Computed values

TaW3 in Immm was studied in r2SCAN, where its density of states within about 0.2 eV of the Fermi level equals 0.350 states/eV per atom and its mean Fermi velocity equals 7.958 10⁵ m/s.